First-principles data

HSE06 hybrid DFT predicts that rock-salt SnSe [Fm-3m, no. 225] ([111] axis strained uniaxially by -1.5%) has a strain energy of 0.914 meV atom⁻¹ and a longitudinal stress in uniaxial tension (+) or compression (−) of -0.743 GPa. DFT (PBEsol) predicts that monoclinic RbAsS2 [Cc, no. 9] (biaxial ε∥ = -1%, (010) plane) has a strain energy of 0.753 meV atom⁻¹ and a mean in-plane normal stress in the tension-positive convention of -0.395 GPa. DFT (PBEsol) gives monoclinic In4AlSb3P2 [Cm, no. 8] (biaxial ε∥ = +1%, (001) plane) a strain energy of 1.417 meV atom⁻¹ and a mean in-plane normal stress in the tension-positive convention of 0.762 GPa. DFT (PBEsol) predicts that triclinic ordered ScTe0.5Se1.5 [P1, no. 1] (biaxial ε∥ = -4.5%, (010) plane) has a strain energy of 24.34 meV atom⁻¹ and a mean in-plane normal stress in the tension-positive convention of -3.863 GPa.